DFT results

Within DFT (r2SCAN), cubic GaRhCoMg in F-43m is found to have an unscreened plasma frequency of 4.68 eV, a Fermi velocity v$_F$ (rms) of 6.61 ×10⁵ m/s and a bulk resistivity × electron mean free path of 15.0 ×10⁻¹⁶ Ω m².